First-principles data

With r2SCAN shifted to the HSE06 gap, we obtain for PbGeB₂O₆ in #148 a refractive index at 589 nm (across c) of 1.95 and a refractive index at 589 nm (along c) of 1.90. With DFT (r2SCAN), we obtain for In₄Zn₄La₃ in #71 an electrons per atom (filled shells, In 5s) of 1.2, a band centre from the Fermi level (filled shells, In 5s) of -5.75 eV, an electrons per atom (filled shells, In 5p) of 2.5 and a band centre from the Fermi level (filled shells, In 5p) of -2.50 eV. Calculations on MgAg3Au4 in I4/mmm with DFT (r2SCAN) yield a shear modulus of 30.2 GPa, a Young's modulus of 83.6 GPa, a Poisson ratio of 0.38, a density of 13.6 g/cm³, a hydrostatic bulk modulus of 120 GPa and a universal anisotropy index of 0.76. With DFT (r2SCAN), we obtain for Ag2Ga7 in P-31m a width of hyperbolic range of 0.00 eV and a mean interband ε2 from 800 to 2500 nm of 78.